When an O atom (bonded to 3 In and 1 Zn; 3.93 Å from the defect) at interstitial H (charge +1; as a hydroxyl; nearest metals In at 2.6 Å, In at 2.6 Å, In at 2.6 Å, In at 2.7 Å and Zn at 2.8 Å) in amorphous ternary oxide containing indium and zinc in a mole ratio of 2 to 1 is calculated with r²SCAN (remark: such values missed their lab check; a learned potential made the glass; includes a lasting rearrangement of the glass), the ¹⁷O C_Q is 4.04 MHz and the quadrupole asymmetry parameter η is 0.79.

When the reaction N-SiH(NH2)2* + NH3 → N-Si(NH2)3* + H2 (co-reactant's ligand exchange; following N-H* + SiH2Cl2 → N-SiH2Cl* + HCl and then N-SiH2Cl* + NH3 → N-SiH2(NH2)* + HCl and then N-SiH2(NH2)* + NH3 → N-SiH(NH2)2* + H2; the grafted Si is bonded to one NH of the surface) on β-Si3N4(0001) with 6.0 NH2 and 6.0 NH per nm² (1.50 nm² cell) is calculated with HSE06-D3(BJ)//r²SCAN+rVV10 (remark: not checked against measurements), the initial-state adsorption energy ΔE_ads (negative if energetically favourable) is -0.37 eV, the ΔE_rxn (separated reactants → separated products) is -0.41 eV, the ΔE from infinitely separated reactants to infinitely separated products for the best of the sites tested is -0.45 eV, the ΔE_rxn from separated reactants to products still adsorbed on the surface is -0.50 eV and the desorption energy of the gas-phase product is 0.09 eV.

We ran PBE0-D3(BJ) on r²SCAN+rVV10 geometries on one Ne atom in amorphous La2Si2O7 (at one cell's lowest site, centred 2.39 Å from the nearest atom of the undisturbed glass, closest contact Ne to O 2.57 Å) (remark: not checked against measurements; a learned potential made the glass) and found that its dissolution energy (referenced to the free gas, negative if favorable) is 0.24 eV.

When the reactant complex of the gas-phase oxidative addition Rh(EtCp) + CH3CH2I → Rh(C2H5)(EtCp)I (triplet) is calculated with ωB97M-V//ωB97X-D3(BJ) (remark: not checked against measurements), the enthalpy relative to the separated reactants at 298 K is -94.5 kJ mol⁻¹.

We ran HSE06 on r²SCAN geometries on an O atom (bonded to 3 Ga at 1.81 to 1.94 Å) in amorphous In-Ga-Zn oxide (In:Ga:Zn = 1:4:1) (defect-free, quenched sample 4) (remark: such values missed their lab check; a learned potential made the glass) and found that its ¹⁷O C_Q is 6.76 MHz.

When the reaction AlH2(N(CH3)2)* → AlH(N(CH3)2)* + H* on Al-terminated Ni2Al3(10-11) is calculated with RPBE//rev-vdW-DF2 (remark: this method puts whole depositions too far uphill), the reaction energy relative to isolated adsorbed species, without coadsorbate interactions is 0.08 eV.

When Mg on the Ga site next to Cd on the Ga site (Mg_Ga–Cd_Ga) in hexagonal GaN (charge -1, spin 1/2, about Cs symmetry, nucleus: Ga with 4 N at 1.92 to 1.97 Å, 4.43 Å from the atom with the most spin, mean of 2 alike) is calculated with r²SCAN on HSE06 geometries (remark: the isotropic part lacks core polarization; in a test radical the isotropic part was over 25% off the all-electron value), the isotropic hf interaction constant a of ⁶⁹Ga is -13.3 MHz and the b(⁶⁹Ga) (axial hf term, A∥ = a + 2b) is 1.07 MHz.

When Os on the Zr site (Os_Zr) in monoclinic ZrO₂ in P2₁/c (charge 0, spin 1, about C1 symmetry, nucleus: Os with 6 O at 1.92 to 2.15 Å, part of the defect and with the most spin) is calculated with PBEsol on HSE06 geometries (remark: transition-metal guests' couplings missed their lab check; the orbital term is left out, and may be large; the isotropic part lacks core polarization), the ¹⁸⁹Os anisotropic hyperfine parameter b (A∥ = a + 2b) is 44.9 MHz.

We ran G0W0@ωB97X-D3(BJ)//ωB97X-D3(BJ) on gaseous GeCp2 (name: bis(cyclopentadienyl)germanium) and found that its electron binding energy of occupied level 1, numbered downward from the highest with degenerate levels taken together is 8.0 eV, its electron binding energy of occupied level 2, numbered downward from the highest with degenerate levels taken together is 9.3 eV, its electron binding energy of occupied level 3, numbered downward from the highest with degenerate levels taken together is 9.4 eV, its electron binding energy of occupied level 4, numbered downward from the highest with degenerate levels taken together is 9.6 eV, its electron binding energy of occupied level 5, numbered downward from the highest with degenerate levels taken together is 12.9 eV and its electron binding energy of occupied level 6, numbered downward from the highest with degenerate levels taken together is 13.2 eV.

We ran HSE06 on r²SCAN geometries on heavily doped InP (F-43m) with 3.12% substitution of In by Sc ([Sc] = 6.1×10²⁰ cm⁻³) (neutral dopant repeated periodically, cell clamped at the dopant-free r2SCAN+rVV10 lattice, SO coupling ignored) (remark: not checked against measurements) and found that its centroid of the second-lowest Sc d resonance in the conduction band, measured from the valence band maximum is 2.86 eV, its bottom of the second Sc d level from the bottom in the conduction band, referenced to the valence band maximum is 2.86 eV, its upper edge of the second-lowest scandium d level in the conduction band above the valence-band maximum is 2.86 eV, its filling of the second-lowest Sc d level in the conduction band is 0.0 % and its Sc-projected weight of the second-lowest Sc d level within the conduction band is 47 %.

We ran r²SCAN on an As dangling bond (backed by one As, one Ga and one In) with added NH2 near the interface of Al2O3 on As-terminated In0.5Ga0.5As(001) (1.3 Å into the In0.5Ga0.5As from interface 2, the lower As-terminated (001) face of In0.5Ga0.5As against Al2O3) (remark: one site in one model; the site was built around H, so may be tight; a lower structure may be missing; the passivant also bonds to other atoms; its depth differs with its charge; not checked against measurements) and found that its energy of the passivation reaction with N₂ and H₂ molecules as atom reservoirs, Fermi level at the mid-gap of In₀.₅Ga₀.₅As, exothermic < 0 is -1.05 eV and its passivation energy using NH₃, liberating 1/2 H₂, negative when exothermic, with EF at gap centre of In₀.₅Ga₀.₅As is -0.06 eV.

We ran PBEsol on r²SCAN geometries on a-SiO₂ (1 OH : 6 Si) with a single Ga interstitial (ground-state site in each structural model, averaged over models) (remark: not checked against measurements; the glass is a bond-switching model) and found that its (3+/+) transition level above the valence band is 0.32 eV and its (+/0) donor level above the valence band is 4.25 eV.